When a full inhibitor layer of butanethiol (bound by BuSH → C4H9S* + ½ H2) on Ru(10-10) (clean surface) (0.92 nm² supercell, coverage of 6.5 molecules/nm²) is calculated with r²SCAN+rVV10 (remark: its electronic state is in doubt), the diameter of the widest opening once the most weakly held molecule is removed is 1.0 Å, the fraction of the surface covered by the molecules' van der Waals spheres is 1, the diameter of the widest opening is 0.1 Å and the mean height of the molecules' top atoms above the surface is 7.5 Å.